The (11-20) surface of Ga<sub>3</sub>AlAs<sub>4</sub> (P3m1) (6.0-Å-thick slab) was studied in PBEsol, where its computed smallest valence-to-conduction band gap at the same k-point equals 0.850 eV. Experiment gives Ga0.75Al0.25As (alloy, F-43m) a band gap of 1.81 eV (film, 300 K, direct, reflectivity).

The (100) surface of beta-gallium(III) oxide (12.1-Å-thick slab) was studied in PBE, where its computed smallest valence-to-conduction band gap at the same k-point equals 2.035 eV. In the lab, bulk Ga2O3 (β, C2/m) shows a smallest direct gap of 4.9 eV (ARPES).

tetragonal zircon BVO was studied in PBE+U, where its computed smallest valence-to-conduction band gap at the same k-point equals 3.039 eV.

Within HSE06@PBE, the (001) surface of SnGeO4 (I41/a) (5.5 Å film) is found to have a computed smallest valence-to-conduction band gap at the same k-point of 2.844 eV.